Computed values

When a neutral selenium interstitial in Pb$_5$S$_3$SeTe in Imm2 (30-atom simulation cell) is calculated with optB88-vdW, the theoretical widest gap near the Fermi level is 0.596 eV and the theoretical gap between filled and empty levels is 0.596 eV.
We ran SG4 on the (100) surface of RuNbO4 in P-421m (7.2 Å film) and found that its density of states within about 0.2 eV of the Fermi level is 0.546 states/eV per atom.
When a Sc$_4$Au$_3$In(11$\bar{2}$0) slab in R$\bar{3}$m (9.6 Å thick) is calculated with hybrid DFT (HSE06), the density of states within about 0.2 eV of the Fermi level is 0.441 states/eV per atom.
We ran DFT-PBEsol on a Ca$_2$Cu$_3$O$_5$(100) slab in Cmmm (5.8 Å thick) and found that its surface energy is 1.11 J/m2.
We ran DFT (r2SCAN) on a Cr$_3$Fe$_3$GeAs$_2$(10$\bar{1}$0) slab in P$\bar{6}$2m (15.3 Å thick) and found that its density of states within about 0.2 eV of the Fermi level is 0.515 states/eV per atom, its spin polarisation near the Fermi level is -20.64 % and its largest spin moment on one atom is 3.463 μB.
When zinc substituting for mercury in HgWO$_4$ in C2/c (1 out of 4) is calculated with DFT (r2SCAN), the lattice constant a is 11.26 Å, the lattice constant b is 6.039 Å, the lattice constant c is 5.078 Å, the mean distance from the doped site to its 2 nearest neighbours is 1.969 Å and the change in volume per atom is -4.280 %.
We ran optB88-vdW on chlorine substituting for oxygen (next to 1 Ca and 2 Sn) in K$_2$CaSnO$_4$ in P2/m (1 out of 16) (remark: doubtful: it includes the strain energy of another functional's geometry) and found that its substitution energy is 2.64 eV.
When an AcScTeO$_6$(11$\bar{2}$0) slab in P312 (10.7 Å thick) is calculated with HISS, the ionization energy is 8.20 eV.
When an IrCo$_8$(001) slab in I4/mmm (3.5 Å thick) is calculated with DFT (r2SCAN), the theoretical band gap is 0.00 eV.
When a La$_2$YScO$_6$(010) slab in P2$_1$/c (11.8 Å thick) is calculated with DFT (r2SCAN), the mean distance to the nearest neighbour is 2.163 Å, the distance between the film's outermost nuclei is 10.67 Å and the shortest distance between two atoms is 1.986 Å.
We ran r²SCAN+D3(BJ)-ATM on the (110) surface of V3Mo in Cmcm (9.8 Å film) and found that its surface energy is 3.29 J/m2.
When a La$_5$GaSe$_4$(100) slab in I4/m (9.6 Å thick) is calculated with r²SCAN+D4 (remark: doubtful: it includes the strain energy of another functional's geometry), the surface energy is 1.00 J/m2.
When CoCu8 in I4/mmm is calculated with PBEsol+DMFT, the largest lasting moment of a d shell in the paramagnet is 1.246 μB, the largest instantaneous moment of a d shell is 1.675 μB and the mass enhancement of the quasiparticles is 3.101.
When Al$_2$YBiO$_6$ in Cm is calculated with WC (remark: doubtful: it includes the strain energy of another functional's geometry), the formation energy is -2.73 eV/atom.
We ran hybrid DFT (HSE06) on barium substituting for cesium in Cs$_2$NaFeBr$_6$ in I4/mmm (1 out of 6) (remark: not the ground state) and found that its net spin moment of the cell is 14 μB and its largest spin moment on one atom is 4.036 μB.
We ran DFT-PBEsol on BaAuO2 in R-3m (remark: without LO-TO splitting) and found that its highest zone-center phonon frequency is 672 cm-1.
We ran HISS on NiAu$_5$Cu$_6$ in Cmmm and found that its density of states within about 0.4 eV of the Fermi level is 0.188 states/eV per atom.
When Rh substituting for Se in beta-GaSe in P63/mmc (1 in 16) is calculated with rMS-RPBEl (remark: doubtful: it includes the strain energy of another functional's geometry), the substitution energy is 3.15 eV.
We ran r²SCAN+D3(BJ) on an atomically thin sheet of ScTaO$_4$ in P2/m (3-layer stack) and found that its theoretical band gap is 3.99 eV.
We ran HSEsol on a Ru$_3$PtNi$_2$(100) slab in Pmma (7.4 Å thick) and found that its density of states within about 0.2 eV of the Fermi level is 0.854 states/eV per atom.
When a RuIrNi$_2$Al$_4$(11$\bar{2}$0) slab in R$\bar{3}$m (6.2 Å thick) is calculated with DFT (r2SCAN), the surface energy is 1.87 J/m2.
When the (10-10) surface of Sc4PtNi2Au in R-3m (5.3 Å film) is calculated with DFT-PBEsol, the surface energy is 1.51 J/m2.
We ran DFT-PBEsol on NiPS in Pca21 and found that its density of states within about 0.4 eV of the Fermi level is 0.561 states/eV per atom, its shear modulus (Hill average) is 69.66 GPa, its Young's modulus (Hill average) is 179.2 GPa, its Poisson's ratio (Hill average) is 0.287, its longitudinal speed of sound in a polycrystal is 6.851 km/s and its transverse speed of sound in a polycrystal is 3.747 km/s.
We ran DFT (LDA) on zirconium substituting for tantalum in TaTi$_3$Si$_2$Ge$_2$ in Pmm2 (1 out of 4) and found that its density of states within about 0.4 eV of the Fermi level is 0.606 states/eV per atom.